| compound | space group | case | functional | remark | result |
|---|---|---|---|---|---|
| Al on a Ru site at the Σ7 (321)[-111] symmetric tilt grain boundary of CsCl-structured RuAl | - | in place of an ruthenium atom 2.1 Å from the boundary plane, one antisite atom per 1.00 nm² | r2SCAN | not checked against measurements | segregation energy from a substitutional site in bulk RuAl (negative if bound) -0.36 eV |
| Cu | #225 | vacancy–H defect pair (V(Cu)–H(i)) | r2SCAN + defect scattering theory | - | residual resistivity in the dilute limit 2.99 μΩ cm per at.% |
| hydroxylated m-HfO2(-111) (2.3 terminal OH and 2.3 μ-OH per nm²) | - | band of the skeletal bend at CH bonded to two C and Hf (the lower in wavenumber of 2 such; 4 modes per cell) at the reacting site after the step O-H* + HfCp2Cl2 → O-Hf(C5H5)2Cl* + HCl, slab model with a cell area of 1.3 nm² | r2SCAN+rVV10 | such values missed their lab check in r2SCAN+rVV10; the product may have lower forms | harmonic wavenumber (intensity-weighted mean) 624 cm-1; harmonic wavenumber with D in place of H 552 cm-1 |
| α-quartz SiO2(10-10) with 7.6 vicinal silanols per nm², after adsorbing 6.1 HCl per nm² | - | removal of one surface atom as H2O(g), 1.31 nm² cell | RPBE//r2SCAN+rVV10 | not checked against measurements; an upper bound | removal energy (at the easiest site found, with any ligands taken from the surface) 0.46 eV |